rhombohedral LaAlO3 [R-3c], Hf on Al's site next to a vacancy of O, in its lowest form at each charge by DD-r2SCAN (remark: rough, as the host's stress is far from linear; the supercell may bias an open shell's anisotropy; not checked against measurements) => strain derivative of the formation energy in charge state 0 under tensile biaxial strain in the (001) plane -266 meV/%, strain derivative of the defect formation energy for uniaxial stress along [100] (tensile strain positive), charge state 0, minimum over defect orientations -102 meV/%, strain derivative of the defect formation energy for uniaxial stress along [100] (tensile strain positive), charge state 0, maximum over defect orientations -15 meV/%
beta-gallia, iron–fluorine complex (Fe_Ga–F_O), global-minimum configuration found for each charge state by DD-r2SCAN (remark: the supercell may bias an open shell's anisotropy; not checked against measurements) => biaxial strain coefficient of the formation energy ((001) plane, tensile strain positive) in charge state +1, Fermi energy at the valence-band maximum -41 meV/%, linear coefficient of E_f(ε) for uniaxial stress in the [100] direction, ε > 0 in tension, charge state +1, ε_F at the VBM 5 meV/%
baddeleyite-type hafnium dioxide, copper–calcium complex (Cu_i–Ca_Hf), global-minimum configuration found for each charge state by hybrid DFT (HSE06) (remark: the supercell may bias an open shell's anisotropy; not checked against measurements) => strain derivative of the formation energy in charge state 0 under tensile biaxial strain in the (001) plane -239 meV/%, ∂E_form/∂ε for [100] uniaxial loading with free lateral relaxation, tensile strain positive, charge 0 -128 meV/%
theta-aluminium oxide, nitrogen–hafnium complex (N_O–Hf_Al), global-minimum configuration found for each charge state by DD-r2SCAN (remark: the supercell may bias an open shell's anisotropy; not checked against measurements) => biaxial strain coefficient of the formation energy ((001) plane, tensile strain positive) in charge state -1, Fermi energy at the valence-band maximum -361 meV/%, linear coefficient of E_f(ε) for uniaxial stress in the [100] direction, ε > 0 in tension, charge state -1, ε_F at the VBM -110 meV/%